DFT results

compound; functional; interface energy [J/m²]
ZrSi₂/CdZnTe₂(001) stack; DFT (r2SCAN); 0.29
CoSi2 on CdS(10-10); DFT (r2SCAN); 1.62
Pd₅B₂/6H-SiC(0001) stack; DFT (r2SCAN); 1.25
Eu/6H-SiC(000-1) stack; DFT (r2SCAN); 0.77